Computed values

orthorhombic Ba₂SrSnS₄ (Imma), holes; HSE06 with spin–orbit coupling; maximum PF/τ at 300 K: 25 ×10¹⁰ W/(m K² s); maximum PF/τ at 600 K: 45 ×10¹⁰ W/(m K² s); maximum PF/τ at 900 K: 48 ×10¹⁰ W/(m K² s)
tetragonal BaYS₂F (P4/mmm), holes; r2SCAN with spin–orbit coupling; maximum PF/τ at 300 K: 7.3 ×10¹⁰ W/(m K² s); maximum PF/τ at 600 K: 28 ×10¹⁰ W/(m K² s); maximum PF/τ at 900 K: 55 ×10¹⁰ W/(m K² s)
cubic Sr₂AgBi (Fm3̄m), holes; r2SCAN with spin–orbit coupling (remark: The undoped crystal's own electrons and holes change the coefficient by 10 μV/K or more up to 10¹⁹ per cm³ at 300 K, up to 10²⁰ at 600 K and up to 10²⁰ at 900 K, and the second set's often at heavier doping and lower temperature too. Those values, of which some even have their sign reversed, hang on the gap, and on giving electrons and holes the same relaxation time. r2SCAN usually makes a gap too narrow. HSE06 gives these bands a gap of 0.04 eV); maximum PF/τ at 300 K: 18 ×10¹⁰ W/(m K² s); maximum PF/τ at 600 K: 54 ×10¹⁰ W/(m K² s); maximum PF/τ at 900 K: 90 ×10¹⁰ W/(m K² s)
triclinic RbSbBrF₃ (P1̄), electrons as charge carriers; r2SCAN with spin–orbit coupling; max. power factor/τ (Seebeck magnitude ≥ 100 μV/K, T = 300 K): 4.5 ×10¹⁰ W/(m K² s)
CuAu-ordered copper aluminum selenide, holes; r2SCAN with spin–orbit coupling; max. power factor/τ (Seebeck magnitude ≥ 100 μV/K, T = 300 K): 11 ×10¹⁰ W/(m K² s)
orthorhombic Al₄GeS₇ (Pmn2₁), holes; HSE06 with spin–orbit coupling; maximum PF/τ at 300 K: 14 ×10¹⁰ W/(m K² s); maximum PF/τ at 600 K: 16 ×10¹⁰ W/(m K² s); maximum PF/τ at 900 K: 16 ×10¹⁰ W/(m K² s)
orthorhombic strontium bismuth tantalum oxide (SrBi₂Ta₂O₉) (Aea2), electrons as charge carriers; r2SCAN with spin–orbit coupling; maximum PF/τ at 300 K: 6.3 ×10¹⁰ W/(m K² s); maximum PF/τ at 600 K: 19 ×10¹⁰ W/(m K² s); maximum PF/τ at 900 K: 34 ×10¹⁰ W/(m K² s)
orthorhombic sodium iodate (NaIO₃) (Pnma), electrons as charge carriers; HSE06 with spin–orbit coupling; maximum PF/τ at 300 K: 10 ×10¹⁰ W/(m K² s); maximum PF/τ at 600 K: 26 ×10¹⁰ W/(m K² s); maximum PF/τ at 900 K: 37 ×10¹⁰ W/(m K² s)
rhombohedral perovskite lanthanum aluminium oxide, holes; HSE06 with spin–orbit coupling; maximum PF/τ at 300 K: 37 ×10¹⁰ W/(m K² s); maximum PF/τ at 600 K: 70 ×10¹⁰ W/(m K² s); maximum PF/τ at 900 K: 87 ×10¹⁰ W/(m K² s)
Ag2HgSiTe3Se (Cm), holes; r2SCAN with spin–orbit coupling (remark: The undoped crystal's own electrons and holes change the coefficient by 10 μV/K or more up to 10¹⁸ per cm³ at 600 K and up to 10¹⁹ at 900 K, and the second set's often at heavier doping and lower temperature too. Those values, of which some even have their sign reversed, hang on the gap, and on giving electrons and holes the same relaxation time. r2SCAN usually makes a gap too narrow. HSE06 gives these bands a gap of 0.83 eV); maximum PF/τ at 300 K: 6.9 ×10¹⁰ W/(m K² s); maximum PF/τ at 600 K: 22 ×10¹⁰ W/(m K² s); maximum PF/τ at 900 K: 38 ×10¹⁰ W/(m K² s)
monoclinic Ag₂ZnSnTeS₃ (Cm), electrons as charge carriers; r2SCAN with spin–orbit coupling (remark: The undoped crystal's own electrons and holes change the coefficient by 10 μV/K or more up to 10¹⁸ per cm³ at 600 K and up to 10¹⁹ at 900 K, and the second set's often at heavier doping and lower temperature too. Those values hang on the gap, and on giving electrons and holes the same relaxation time. r2SCAN usually makes a gap too narrow. HSE06 gives these bands a gap of 0.89 eV); maximum PF/τ at 300 K: 2.6 ×10¹⁰ W/(m K² s); maximum PF/τ at 600 K: 9.3 ×10¹⁰ W/(m K² s); maximum PF/τ at 900 K: 19 ×10¹⁰ W/(m K² s)
Bi12TiO20 (I23), holes; HSE06 with spin–orbit coupling; maximum PF/τ at 300 K: 11 ×10¹⁰ W/(m K² s); maximum PF/τ at 600 K: 24 ×10¹⁰ W/(m K² s); maximum PF/τ at 900 K: 32 ×10¹⁰ W/(m K² s)
scheelite-type potassium tetraoxorhenate(VII), electrons as charge carriers; r2SCAN with spin–orbit coupling; maximum PF/τ at 300 K: 5.9 ×10¹⁰ W/(m K² s); maximum PF/τ at 600 K: 11 ×10¹⁰ W/(m K² s); maximum PF/τ at 900 K: 12 ×10¹⁰ W/(m K² s)
tetragonal RhTaO₄ (I4₁md), electrons as charge carriers; HSE06 with spin–orbit coupling; maximum PF/τ at 300 K: 10 ×10¹⁰ W/(m K² s); maximum PF/τ at 600 K: 24 ×10¹⁰ W/(m K² s); maximum PF/τ at 900 K: 32 ×10¹⁰ W/(m K² s)
AgTaO3 (R3c), electrons; r2SCAN with spin–orbit coupling; maximum PF/τ at 300 K: 30 ×10¹⁰ W/(m K² s); maximum PF/τ at 600 K: 70 ×10¹⁰ W/(m K² s); maximum PF/τ at 900 K: 100 ×10¹⁰ W/(m K² s)
trigonal terbium(III) hydride (TbH₃) (P3̄c1), holes; HSE06 hybrid DFT; maximum PF/τ at 300 K: 2.4 ×10¹⁰ W/(m K² s); maximum PF/τ at 600 K: 6.8 ×10¹⁰ W/(m K² s); maximum PF/τ at 900 K: 12 ×10¹⁰ W/(m K² s)